Calculations on the band of the bend of OH bonded to Hf and In (the lower in wavenumber of 2 such; one mode per cell) at the reacting site before the step O-H* + O-HfCl3* → (O)2HfCl2* + HCl (earlier: HfCl4 binds at O-H and loses Cl as HCl) on OH-terminated amorphous InGaZnO4 (6.9 OH nm⁻²) (cell area 1.2 nm²) with rev-vdW-DF2 (remark: such values missed their lab check in r2SCAN+rVV10; one small patch, and a learned potential made the glass) yield a harmonic frequency of 856 cm⁻¹. With r2SCAN ΔSCF on HSE06 geometries, we obtain for a Si atom (bonded to 4 O at 1.60 to 1.70 Å; 2.3 Å from the defect's centre; 2.4 Å into the amorphous SiO2 from the Si/SiO2 interface at the channel's lower face) at interstitial H (charge +1; 2.8 Å into the amorphous SiO2 from the SiO2/Hf0.5Zr0.5O2 interface nearest the channel's lower face) in a stack of Hf0.5Zr0.5O2/SiO2/Si(001) (remark: atoms' shifts narrowly missed their lab check; one small model of the interface; the frozen core made Si's shifts 12% too large in test molecules; includes this model's interface dipole) a Si 2p BE shift (zero at the mean line inside defect-free Si) of 3.85 eV. Calculations on atomic N adsorbed on AlN(10-10), with one NH2 on each top Al and one H on each top N (coverage 1.08 per nm², reacted: N2H2 (with NH2 from the surface, on Al)) with HSE06-D3//r2SCAN+rVV10 (remark: not checked against measurements; other products may be lower) yield an E_ads for reactive adsorption from the gas phase (negative if exothermic) of -2.59 eV. Calculations on an O atom (bonded to 4 Zn at 1.93 to 2.03 Å) in indium zinc oxide (amorphous, 1 In per 3 Zn) (melt-quench model no. 7, without defects) with r²SCAN (remark: such values missed their lab check; a learned potential made the glass) yield a ¹⁷O quadrupolar coupling constant C_Q of -2.09 MHz and a η (EFG) of 0.62. Calculations on Ga replacing In complexed with an In monovacancy in bixbyite diindium trioxide (No. 206) (first In site 6-coordinate by O, mean 2.19 Å, second In site 6-coordinate by O, mean 2.19 Å, spin-only moments 1 μB (charge -2) and 0 μB (charge -3), charge -3 in a higher-lying local minimum) with HSE (remark: one charge is never the lowest (negative U); such energies were too low in their lab check) yield a vertical optical ionization energy, electron to the conduction band, initial charge state -3 of 1.56 eV. With r2SCAN molecular dynamics, we obtain for one impact of a neutral 50 eV Ar atom on β-Si3N4(0001) (clean, reconstructed surface) (perpendicular impact 0.1 Å from the topmost atom (N), trajectory 0.10 Å from N at the top and 1.47 Å from Si at −0.6 Å relative to the top, substrate T = 0 K) (remark: the slab is thin for this impact; one trajectory, not a mean) an Ar projectile depth at deepest penetration (from the topmost host atom, positive downward) of 1.29 Å. Calculations on N replacing P complexed with a P monovacancy in zinc-blende gallium monophosphide (No. 216) (charge +1, C1 symmetry, atom: the defect's N, with 4 Ga as neighbours) with r²SCAN yield an Einstein wavenumber ν̃_E in the stiffest direction with the remaining atoms held fixed of 527 cm⁻¹, a second-highest vibrational wavenumber from the single-atom partial Hessian (all other atoms frozen) of 450 cm⁻¹ and a lowest principal Einstein frequency of the atom with the rest of the lattice held fixed of 418 cm⁻¹. Calculations on a C atom (in C5H5; bonded to H and 2 C; one of 4 alike) of the adsorbed product of the step RuCp2 → Ru(C5H5)* + C5H5* on pristine Al(111) (surface coverage 0.91 nm⁻²) with RPBE ΔSCF on r2SCAN+rVV10 geometries (remark: not checked against measurements; the product may have lower forms) yield a C 1s CLS (reference: C bonded to H, 2 C and Ru in RuCp2 gas, adsorbate-free surface WF added) of -1.91 eV. With r2SCAN on r2SCAN+rVV10 geometries, we obtain for 2H-WS2 (P63/mmc) with Cl on 1% of the S sites (3.7×10²⁰ cm⁻³) (bulk layered crystal, periodic array of neutral dopants, at the undoped r2SCAN+rVV10 lattice, site symmetry m, no spin-orbit coupling) (remark: not checked against measurements; another form is close in energy, and other methods may prefer it) a doping-induced shift of the lowest majority-spin CBM sublevel of -0.027 eV, a spectral weight carried by the lowest component of the split majority-spin conduction band edge of 80 %, a shift of the second-lowest majority-spin component of the split CBM relative to the undoped CBM of 0.030 eV and a spectral weight of the second-lowest level into which the conduction band edge splits, majority spin of 9 %. Calculations on the H adatom on Br-precovered, Si-terminated NbSi2(10-12) (6.5 Br/nm²) (surface cell area 1.53 nm²) with rev-vdW-DF2 (remark: this method missed its lab check on clean surfaces; the surface itself rearranges) yield an E_form (ref. H2(g)) of -0.19 eV and a shift in adsorption energy vs. the clean surface (positive if weaker) of 0.26 eV. Calculations on SnO2 (P42/mnm) with I on 1.04% of the O sites (5.7×10²⁰ cm⁻³) (periodic array of neutral dopants, at the undoped r2SCAN lattice, site symmetry m, no spin-orbit coupling) with r²SCAN (remark: not checked against measurements; another form is close in energy, and other methods may prefer it) yield a calculated average energy of the dopant-induced band in the gap above Ev of 0.20 eV, a calculated lower edge of the in-gap impurity band relative to the VBM of 0.18 eV, a calculated high-energy edge of the impurity band in the forbidden gap, measured from the top of the valence band of 0.22 eV, a degree of filling of the impurity band in the forbidden gap of 100 %, an in-gap IB weight on I of 34 % and a weight on the first coordination shell of I of the impurity band (IB) within the bandgap of 2 %. With r²SCAN, we obtain for interstitial Li at the In core of the perfect 60° dislocation in InP (F-43m) (Burgers vector 1/2⟨110⟩, line along ⟨110⟩, glide plane (111), core structure: glide set, with a 5/7 ring and a single period, one defect per 16.7 Å of line) (remark: this method missed its lab check in Si; includes the potential of a charged line, which depends on the cell) a defect–dislocation binding energy at EF = EV + 0.22 eV, positive for attraction of -0.01 eV and a defect–dislocation binding energy at EF = EV + 0.89 eV, positive for attraction of -0.01 eV. Calculations on a Ga atom (bonded to 4 O; 3.54 Å from the defect) at an O vacancy holding one H (charge -1; as H on metal; the missing O was bonded to 2 In and 2 Zn; nearest metals Zn at 1.8 Å, Zn at 1.9 Å, In at 2.4 Å, In at 3.1 Å and Zn at 3.5 Å) in amorphous 2:1:3 indium-gallium-zinc oxide with LAK on r2SCAN geometries (remark: such values missed their lab check; a learned potential made the glass; the structure isn't a minimum in HSE06; it may ionize in a larger cell; metals trap two of the electrons, and in HSE06 such forms are almost never as stable as charge +1) yield a C_Q(⁷¹Ga) of 8.5 MHz. Calculations on the surface reaction CF3C(O)O_ads → CF2C(O)O_ads + F_ads on single-crystal Rh(100) with RPBE//rev-vdW-DF2 yield an activation energy from the adsorbed reactant of 1.60 eV. Calculations on a native Te interstitial in cubic cadmium(II) telluride (N↑ − N↓ equivalent to 1 μB at q = +1 and 0 μB at q = 0) with DD-r2SCAN (remark: such values missed their lab check) yield a luminescence band width at 0 K for capture of an electron by the defect with charge +1 of 0.10 eV and a luminescence band width at 0 K for capture of a hole by the defect with charge 0 of 0.10 eV. With GGA-PBEsol, we obtain for diffusion of the pair of substitutional Al and a vacancy on Ta sites along the (10-11) twin boundary in WC-type TaN (remark: not checked against measurements; not relaxed in its magnetic state) an E_segr vs the same defect in bulk TaN (<0 = bound) of -1.74 eV. Calculations on splitting of chemisorbed Ir(C2H4) into a iridium adatom and adsorbed C2H4 on Ir(100) with harmonic transition-state theory on optB88-vdW//rev-vdW-DF2 (remark: the same calculation in rev-vdW-DF2 missed its lab check on barriers; an earlier saddle may be higher) yield a log10 k_fwd (s⁻¹) at 200 °C of 5.1, a log10 k_fwd (s⁻¹) at 300 °C of 6.3, a log10 k_fwd (s⁻¹) at 400 °C of 7.2 and a log10 of the reverse rate coefficient in s⁻¹ per surface site at 300 °C, for unit coverages of the reacting species of 8.8. Calculations on an O atom (bonded to 1 In, 2 Ga and 1 Zn; to 2 Ga and 1 Zn without the defect; 2.68 Å from the defect) at an O vacancy holding two H (charge +2; as one H on metal and a hydroxyl; the missing O was bonded to 2 Ga and 2 Zn; nearest metals Zn at 1.5 Å, Ga at 1.9 Å, Zn at 2.2 Å, Ga at 2.3 Å and Ga at 3.3 Å) in amorphous In-Ga-Zn oxide (In:Ga:Zn = 1:3:2) with LAK on r2SCAN geometries (remark: such values missed their lab check; a learned potential made the glass; the sign means little, as η is near 1) yield a ¹⁷O quadrupolar coupling constant C_Q of 3.17 MHz. Calculations on the reaction NiCp2* → Ni(cyclo[CCHCHCHCH])(Cp)* + H* on Ni-terminated δ-Ni2Si(100) (axes b < a < c) with harmonic transition-state theory on RPBE//rev-vdW-DF2 (remark: an adsorbate's ring lies on the surface, and has nearly left its metal) yield a log10 of the reverse rate coefficient in s⁻¹ per surface site at 300 °C, for unit coverages of the reacting species of -8.0. With ωB97X-D3(BJ), we obtain for the gas-phase formation of VH(O)Cl2 and SiHCl3 from VOCl3 and SiH2Cl2 via ligand exchange a ΔrS(298 K, 1 bar) of 10.3 J/(mol K) and a ZPE correction to ΔH_rxn of -3.1 kJ mol⁻¹. Calculations on the aqueous conversion of [Mn(C2H3O2)(H2O)5]²⁺ (octahedral, quintet, ligand bound by 1 carboxyl O) to [Mn(C2H4O2)(OH)(H2O)4]²⁺ (octahedral, quintet, ligand bound by 1 carboxyl O, protonated at carboxyl O) (balanced by liquid water; ligand, in any protonation state: acetate) with r2SCAN-D4/SMD//B3LYP-D4 with no outer waters (remark: not checked against measurements) yield a standard ΔG at 25 °C of -10.1 kJ mol⁻¹. With HISS + transition-state theory with a kT/h prefactor, we obtain for a threefold-coordinated Ga atom with one dangling bond and three N neighbours, near the interface between SiO2 and the polar faces of Al0.25Ga0.75N (0.6 Å into the Al0.25Ga0.75N from interface 1, the metal face, (0001), of Al0.25Ga0.75N against SiO2, total charge 0, reaction: among the atoms of Ga• + NH3, a step that breaks N-H and forms Ga-H) (remark: one path at one site in one model; a more direct path may be much lower; not checked against measurements) a decadic logarithm of the forward rate constant in 1/s, corrected for zero-point energy, at 125 °C of -3.3 and a decadic logarithm of the forward rate constant in 1/s, corrected for zero-point energy, at 400 °C of 3.6. With RPBE on r2SCAN+rVV10 geometries, we obtain for a short-circuited Mo(110)/ZrO2(001)/Mo(110) capacitor with a polar Pca2_1 film (8 cation planes thick, bcc Mo strained to fit the film, abrupt single-domain model, polarization counted from cubic fluorite, with 1/2 H added for each outermost cation at its top interface, polarized away from the top interface) (remark: not checked against measurements) a change in electron barrier height at the top interface relative to the stoichiometric interface of 0.13 eV. With RPBE//rev-vdW-DF2, we obtain for the reaction SiN(CH3)2* + H* → HN(CH3)2* + Si* on Si/Ti-terminated Ti5Si3(0001) (remark: not checked against measurements; the program warned about an electronic state) a reaction energy with each species adsorbed separately of 1.07 eV.